crystal	space group	system	method	result
TaO	Pm-3m	spin polarization neglected	PBE	calculated density 12.93 g/cm^3; E_coh 7.59 eV per atom; Fermi-level density of states 0.31 per eV per atom
Ga5O6	C2/m	-	r²SCAN	calculated density 5.71 g/cm^3; E_coh 4.64 eV per atom
Ta4USi3	I4/mcm	-	PBE	ΔEf -0.42 eV per atom
Cs3HoO3	C2/m	-	r²SCAN	calculated density 5.41 g/cm^3; E_hull (compound itself excluded from the hull) 26 meV atom⁻¹
HgLu2F8	C2/m	-	HSE06	calculated minimum direct band gap 5.36 eV; calculated band gap including spin-orbit coupling 5.08 eV; calculated density 8.40 g/cm^3; E_hull (compound itself excluded from the hull) 56 meV atom⁻¹
Co2CaP2	I4/mmm	-	r²SCAN	bulk elastic modulus 100 GPa
AuZnRbS2	Cmme	-	r2SCAN+rVV10	ΔEf -0.89 eV per atom
CeNiPt4	P-6m2	-	r²SCAN	calculated density 15.39 g/cm^3; E_hull (compound itself excluded from the hull) 35 meV atom⁻¹; E_coh 5.94 eV per atom; Fermi-level density of states 1.07 per eV per atom